Calculated properties

Q: What does r2SCAN+rVV10 give for SnCl2/α-cristobalite SiO2(101), single-silanol density 4.9 nm⁻² (molecular adsorbate, areal density 0.61 nm⁻²)?
A: The deformation energy of the surface is 0.25 eV, the deformation energy of the adsorbate is 0.05 eV, the interaction energy of the deformed adsorbate and surface is -1.41 eV, the nonlocal dispersion term of the adsorption energy is -0.23 eV, the zero-point energy change on adsorption is 0.02 eV and the highest harmonic wavenumber of the adsorbate is 316 cm-1.